{"formula": "In-Ga-O in the amorphous phase (In:Ga at. ratio 1:5)", "case": "O atom (bonded to 3 Ga; 2.61 Å from the defect) at interstitial H (charge -1; as H on metal; nearest metals Ga at 1.5 Å, Ga at 2.7 Å, Ga at 2.8 Å, Ga at 2.9 Å and Ga at 3.1 Å)", "xc": "DFT-r2SCAN", "remark": "not checked against measurements; a learned potential made the glass; usually not the lowest form at this charge; without the cell's charged background, about 0.2 eV higher per unit of positive charge; with the core hole its sign may differ", "initial-state O 1s core-level shift (CLS) from the mean O binding energy in the defect-free film [eV]": 0.13, "O 1s binding energy shift without final-state effects, relative to the same atom in the absence of the defect [eV]": -0.33}